First-principles data

Within PBEsol on r²SCAN geometries, W migration by the vacancy mechanism in NiSi (Pnma) (on Ni's site, paired with a vacancy of Ni, axes b < a < c) (remark: the same calculation in r2SCAN missed its lab check) is found to have an activation energy of diffusion at a fixed vacancy concentration of 1.90 eV.

Cu migration by the vacancy mechanism in NbC (Fm-3m) (on C's site, paired with a vacancy of C) was studied in RPBE on r²SCAN geometries (remark: the same calculation in r2SCAN missed its lab check; the ideal crystal is unstable in this method), where its activation energy of diffusion at a fixed vacancy concentration equals 2.52 eV.